Simulation summary

## RbCl5 (Cm)
r2SCAN+rVV10 results
ΔH_f: -0.90 eV/atom

## GaAs0.625P0.375 (P63mc), random alloy
r²SCAN results
ΔH_f: -0.46 eV/atom

## Bi2O2Te0.625Se0.375 (I4/mmm), random alloy
r²SCAN results
remark: The cell didn't keep the structure that is given, since the atoms of one kind of site moved 0.09 Å together, so its values are those of a distorted form
ΔH_f: -0.98 eV/atom

## AgSH (Aem2)
r2SCAN+rVV10 results
ΔH_f: -0.12 eV/atom

## HfCo0.267Rh0.733 (Pm-3m), random alloy
r²SCAN results
ΔH_f: -0.75 eV/atom

## TiZrCu (I4/mmm), random alloy
r²SCAN results
ΔH_f: -0.09 eV/atom

## Mo0.75Ta2.25B2 (P4/mbm), random alloy
r²SCAN results
ΔH_f: -0.69 eV/atom

## Dy0.833Y2.167Co2Ge4 (C2/m), random alloy
r²SCAN results
ΔH_f: -0.73 eV/atom

## SrTb0.5Sc1.5S4 (Pnma), random alloy
r²SCAN results
ΔH_f: -2.34 eV/atom

## stannite CuZn2GaS4
r²SCAN results
ΔH_f: -0.84 eV/atom

## cristobalite-type BPO4
r²SCAN results
ΔH_f: -2.48 eV/atom

## PtV2Se6 (C2/m)
r2SCAN+rVV10 results
ΔH_f: -0.69 eV/atom